Relaxed structures from a DFT study of La on Zr's site next to N on O's site in HfZrO4 (Pc); polar orthorhombic phase, Hf and Zr in alternate (001) planes, at a 3-fold site of O

They can include metastable forms, forms that only their symmetry keeps from distorting, and reference structures, such as a clean host or a free molecule. Many lattices were held, and may come from another functional. Learned potentials proposed many of the starting structures, and made any amorphous part.

A supercell with the defect (16 Hf, 1 La, 1 N, 63 O and 15 Zr atoms, charge +2), relaxed in r2SCAN:
96
Lattice="10.5309 0 -0.0159 -0.0154 5.0511 10.1562 5.2654 -10.1022 -0.008" pbc="T T T"
Hf 5.427 -8.931 0.01
Hf 13.367 -6.251 -0.014
Hf 5.429 -3.897 0.025
Hf 2.803 -1.193 0.02
Hf 8.064 -1.145 -0.001
O 11.949 -5.375 1.215
O 9.301 -4.894 1.187
O 1.5 -0.079 1.213
O 9.212 0.285 1.185
O 6.678 -5.287 1.251
O 4.049 -4.867 1.277
O 6.646 -0.222 1.25
O 4.063 0.181 1.262
O 8.628 -7.221 1.736
O 11.27 -3.132 1.699
O 8.509 -2.23 1.724
O 11.216 -7.96 1.791
O 5.954 -7.909 1.797
O 13.878 -7.179 1.85
O 5.945 -2.927 1.883
O 3.277 -2.16 1.854
Zr 7.79 -3.929 2.418
Zr 10.393 -6.228 2.474
Zr 13.002 -3.944 2.475
Zr 5.09 -1.19 2.507
Zr 2.51 1.224 2.54
Zr 7.732 1.205 2.46
Zr 5.142 -6.219 2.575
La 10.492 -1.269 2.584
O 11.823 -5.304 3.793
O 6.522 -5.039 3.836
O 9.213 -4.814 3.763
O 6.455 -0.159 3.795
O 3.891 0.209 3.82
O 9.157 0.339 3.842
O 3.841 -4.832 3.851
O 1.366 -0.03 3.93
O 7.146 -7.747 4.294
O 9.805 -7.198 4.326
O 12.19 -2.735 4.257
O 15.118 -7.158 4.405
O 4.596 -2.198 4.381
O 7.191 2.132 4.415
O 7.796 -2.74 4.457
Hf 13.345 -6.267 5.054
Hf 8.093 -6.162 5.058
Hf 10.787 -4.048 5.13
Hf 5.336 -3.92 5.15
N 9.082 -2.531 5.142
Hf 2.826 -1.15 5.069
Hf 7.966 -0.731 5.077
Hf 5.378 1.236 5.076
Hf 10.759 1.252 5.092
O 6.655 -5.261 6.343
O 11.955 -5.257 6.336
O 14.563 -4.872 6.339
O 11.973 -0.196 6.35
O 4.047 0.174 6.34
O 9.31 -4.9 6.371
O 6.637 -0.106 6.418
O 9.332 0.221 6.354
O 8.662 -2.294 6.525
O 6.012 -2.85 6.829
O 11.224 -2.88 6.846
O 3.31 2.868 6.847
O 3.334 -2.203 6.855
O 0.694 2.145 6.931
O 5.921 2.193 6.899
O 8.568 2.895 6.9
Zr 15.614 -6.268 7.621
Zr 7.683 -3.967 7.643
Zr 13 -3.859 7.644
Zr 5.095 -1.191 7.629
Zr 10.446 -1.155 7.601
Zr 2.501 1.186 7.627
Zr 10.344 -6.266 7.658
Zr 7.711 1.254 7.7
O 9.105 0.134 8.847
O 6.469 -5.257 8.887
O 11.726 -5.229 8.883
O 9.079 -4.896 8.908
O 14.384 -4.884 8.854
O 6.469 -0.188 8.917
O 11.775 -0.222 8.868
O 3.861 0.177 8.908
O 7.132 -2.844 9.332
O 9.744 -2.255 9.287
O 12.416 -2.87 9.444
O 4.518 -2.219 9.411
O 1.903 2.179 9.426
O 9.775 2.828 9.424
O 7.126 2.199 9.458
O 4.52 2.843 9.472
Hf 10.663 -3.893 10.136
Hf 8.048 -1.198 10.103
Hf 10.705 1.135 10.083

A supercell with the defect (16 Hf, 1 La, 1 N, 63 O and 15 Zr atoms, charge +2), relaxed in HSE06:
96
Lattice="10.5309 0 -0.0159 -0.0154 5.0511 10.1562 5.2654 -10.1022 -0.008" pbc="T T T"
Hf 5.424 -8.923 0.018
Hf 10.674 -8.936 -0.013
Hf 13.363 -6.255 -0.002
Hf 5.426 -3.889 0.036
Hf 2.801 -1.197 0.027
Hf 8.059 -1.149 0.01
O 11.959 -5.361 1.228
O 9.312 -4.903 1.197
O 1.507 -0.072 1.221
O 9.22 0.277 1.19
O 6.691 -5.276 1.259
O 4.059 -4.874 1.287
O 6.656 -0.211 1.26
O 4.073 0.17 1.265
O 8.643 -7.238 1.72
O 11.298 -3.101 1.678
O 8.531 -2.253 1.706
O 5.968 -7.893 1.783
O 11.232 -7.946 1.778
O 13.892 -7.194 1.835
O 3.3 -2.176 1.837
O 5.964 -2.909 1.871
Zr 7.795 -3.93 2.425
Zr 10.393 -6.231 2.48
Zr 13 -3.938 2.483
Zr 5.089 -1.19 2.516
Zr 2.51 1.229 2.548
Zr 7.733 1.207 2.467
Zr 5.142 -6.22 2.582
La 10.493 -1.259 2.588
O 11.81 -5.292 3.796
O 6.506 -5.017 3.837
O 9.203 -4.828 3.766
O 6.452 -0.157 3.806
O 3.882 0.2 3.821
O 9.144 0.331 3.846
O 3.827 -4.846 3.855
O 1.359 -0.019 3.937
O 12.188 -2.73 4.243
O 7.135 -7.731 4.272
O 9.795 -7.213 4.308
O 15.106 -7.167 4.388
O 7.839 -2.723 4.446
O 4.586 -2.209 4.365
O 7.178 2.144 4.392
Hf 13.339 -6.273 5.059
Hf 8.093 -6.168 5.066
Hf 10.788 -4.04 5.141
N 9.087 -2.528 5.146
Hf 2.823 -1.15 5.079
Hf 7.969 -0.733 5.089
Hf 5.378 1.24 5.084
Hf 10.757 1.259 5.099
Hf 5.318 -3.921 5.161
O 6.66 -5.251 6.347
O 11.962 -5.243 6.341
O 14.565 -4.887 6.347
O 4.056 0.163 6.346
O 9.317 -4.909 6.374
O 11.982 -0.185 6.362
O 6.648 -0.091 6.428
O 9.345 0.206 6.357
O 8.666 -2.311 6.508
O 11.233 -2.866 6.84
O 6.016 -2.837 6.814
O 3.344 -2.219 6.844
O 3.322 2.851 6.831
O 0.705 2.164 6.913
O 5.932 2.213 6.884
O 8.579 2.874 6.883
Zr 15.605 -6.271 7.629
Zr 7.673 -3.965 7.647
Zr 5.09 -1.193 7.638
Zr 10.445 -1.155 7.609
Zr 2.496 1.19 7.637
Zr 10.338 -6.266 7.664
Zr 12.993 -3.857 7.652
Zr 7.706 1.259 7.71
O 9.087 0.124 8.849
O 6.449 -5.239 8.887
O 11.705 -5.215 8.886
O 9.059 -4.907 8.906
O 14.362 -4.899 8.855
O 6.45 -0.175 8.923
O 11.755 -0.207 8.873
O 3.842 0.165 8.912
O 7.122 -2.831 9.316
O 9.735 -2.262 9.274
O 12.406 -2.857 9.429
O 4.505 -2.23 9.397
O 1.888 2.196 9.403
O 7.11 2.213 9.443
O 9.76 2.815 9.401
O 4.505 2.83 9.452
Hf 8.045 -1.203 10.109
Hf 10.7 1.144 10.093

A supercell with the defect (16 Hf, 1 La, 1 N, 63 O and 15 Zr atoms, charge +2), relaxed in PBEsol:
96
Lattice="10.5309 0 -0.0159 -0.0154 5.0511 10.1562 5.2654 -10.1022 -0.008" pbc="T T T"
Hf 5.428 -8.931 0.008
Hf 13.369 -6.25 -0.014
Hf 5.431 -3.896 0.026
Hf 2.803 -1.197 0.02
Hf 8.065 -1.143 -0.003
O 11.948 -5.37 1.221
O 9.303 -4.894 1.194
O 1.498 -0.08 1.221
O 9.213 0.282 1.192
O 6.679 -5.287 1.258
O 4.049 -4.867 1.285
O 6.646 -0.221 1.257
O 4.062 0.18 1.269
O 8.633 -7.226 1.732
O 11.278 -3.116 1.692
O 8.521 -2.237 1.715
O 11.222 -7.954 1.787
O 5.958 -7.906 1.795
O 13.883 -7.183 1.846
O 3.288 -2.167 1.849
O 5.955 -2.922 1.879
Zr 7.791 -3.929 2.418
Zr 10.389 -6.226 2.472
Zr 12.995 -3.945 2.475
Zr 5.088 -1.19 2.507
Zr 2.507 1.222 2.539
Zr 7.729 1.204 2.459
Zr 5.14 -6.216 2.575
La 10.488 -1.259 2.581
O 11.821 -5.306 3.793
O 6.519 -5.035 3.84
O 9.21 -4.815 3.765
O 6.451 -0.159 3.796
O 3.888 0.208 3.822
O 9.161 0.343 3.842
O 3.836 -4.832 3.854
O 1.364 -0.034 3.931
O 12.189 -2.737 4.246
O 7.146 -7.749 4.287
O 9.805 -7.196 4.319
O 15.119 -7.154 4.4
O 7.813 -2.735 4.447
O 4.595 -2.197 4.375
O 7.193 2.127 4.409
Hf 13.344 -6.268 5.052
Hf 8.094 -6.161 5.055
Hf 10.787 -4.045 5.128
N 9.083 -2.535 5.145
Hf 2.827 -1.153 5.067
Hf 7.969 -0.728 5.078
Hf 5.379 1.236 5.075
Hf 10.76 1.251 5.09
Hf 5.33 -3.922 5.153
O 6.649 -5.266 6.349
O 11.952 -5.255 6.344
O 14.556 -4.875 6.346
O 4.047 0.172 6.346
O 9.304 -4.895 6.379
O 11.974 -0.193 6.354
O 6.635 -0.104 6.427
O 9.334 0.22 6.362
O 8.658 -2.302 6.516
O 6.013 -2.85 6.83
O 11.227 -2.872 6.84
O 3.315 2.864 6.841
O 3.338 -2.207 6.853
O 0.698 2.149 6.929
O 5.926 2.199 6.894
O 8.571 2.89 6.895
Zr 15.608 -6.268 7.618
Zr 7.676 -3.974 7.644
Zr 12.993 -3.858 7.643
Zr 5.093 -1.189 7.628
Zr 10.444 -1.151 7.601
Zr 2.498 1.184 7.624
Zr 10.339 -6.263 7.655
Zr 7.707 1.254 7.699
O 6.465 -5.26 8.892
O 11.722 -5.228 8.886
O 9.076 -4.895 8.912
O 14.382 -4.882 8.856
O 6.466 -0.189 8.921
O 11.774 -0.223 8.87
O 9.103 0.135 8.85
O 3.859 0.178 8.91
O 7.132 -2.847 9.328
O 9.744 -2.252 9.28
O 12.416 -2.871 9.438
O 4.519 -2.216 9.406
O 1.904 2.176 9.417
O 9.773 2.831 9.414
O 7.125 2.198 9.452
O 4.52 2.844 9.463
Hf 10.662 -3.893 10.135
Hf 8.048 -1.199 10.102
Hf 10.705 1.138 10.081

A supercell with the defect (16 Hf, 1 La, 1 N, 63 O and 15 Zr atoms, charge +2), relaxed in RPBE:
96
Lattice="10.5309 0 -0.0159 -0.0154 5.0511 10.1562 5.2654 -10.1022 -0.008" pbc="T T T"
Hf 5.431 -8.936 0.002
Hf 5.434 -3.899 0.013
Hf 2.806 -1.194 0.013
Hf 8.069 -1.145 -0.01
O 11.937 -5.387 1.204
O 6.665 -5.298 1.248
O 9.288 -4.884 1.179
O 6.636 -0.232 1.244
O 1.488 -0.09 1.213
O 9.206 0.293 1.186
O 4.038 -4.857 1.27
O 4.051 0.192 1.261
O 11.241 -3.155 1.727
O 11.208 -7.967 1.811
O 5.945 -7.916 1.817
O 8.618 -7.21 1.757
O 8.493 -2.207 1.755
O 13.867 -7.167 1.874
O 5.932 -2.94 1.9
O 3.26 -2.149 1.878
Zr 7.787 -3.926 2.408
Zr 10.389 -6.222 2.463
Zr 12.997 -3.948 2.463
Zr 5.087 -1.192 2.495
Zr 2.506 1.219 2.531
Zr 7.732 1.201 2.452
Zr 5.139 -6.212 2.565
La 10.489 -1.271 2.574
O 11.835 -5.32 3.782
O 6.534 -5.058 3.828
O 3.847 -4.81 3.842
O 9.219 -4.798 3.75
O 6.453 -0.164 3.773
O 3.895 0.222 3.812
O 9.175 0.345 3.827
O 1.365 -0.048 3.916
O 7.172 -7.776 4.315
O 9.83 -7.171 4.344
O 12.193 -2.743 4.259
O 15.143 -7.133 4.422
O 4.617 -2.176 4.394
O 7.218 2.101 4.442
O 7.766 -2.754 4.466
Hf 13.35 -6.266 5.047
Hf 8.094 -6.159 5.047
Hf 10.783 -4.047 5.115
Hf 5.348 -3.915 5.138
N 9.068 -2.536 5.14
Hf 2.827 -1.155 5.057
Hf 7.963 -0.726 5.059
Hf 5.376 1.235 5.069
Hf 10.761 1.248 5.084
O 6.643 -5.275 6.34
O 11.941 -5.271 6.333
O 14.551 -4.856 6.333
O 11.959 -0.205 6.34
O 4.032 0.186 6.338
O 9.297 -4.888 6.371
O 6.62 -0.124 6.411
O 9.317 0.236 6.353
O 8.655 -2.285 6.532
O 6.007 -2.862 6.85
O 11.217 -2.886 6.854
O 3.324 -2.194 6.871
O 11.212 2.13 6.942
O 5.91 2.177 6.923
O 3.299 2.88 6.87
O 8.556 2.911 6.926
Zr 10.342 -6.26 7.646
Zr 15.612 -6.263 7.61
Zr 7.682 -3.976 7.636
Zr 12.995 -3.864 7.633
Zr 5.091 -1.19 7.619
Zr 10.442 -1.152 7.59
Zr 2.5 1.18 7.617
Zr 7.708 1.246 7.684
O 14.4 -4.865 8.846
O 9.117 0.147 8.837
O 6.484 -5.279 8.881
O 11.74 -5.246 8.873
O 9.094 -4.881 8.901
O 6.482 -0.206 8.904
O 11.789 -0.242 8.856
O 3.873 0.192 8.897
O 7.152 -2.866 9.344
O 9.761 -2.238 9.295
O 4.541 -2.198 9.425
O 9.804 2.857 9.449
O 12.436 -2.892 9.456
O 1.931 2.149 9.45
O 7.158 2.17 9.476
O 4.547 2.867 9.491
Hf 10.667 -3.896 10.129
Hf 8.05 -1.198 10.096
Hf 13.356 -1.199 10.132
Hf 10.708 1.132 10.073
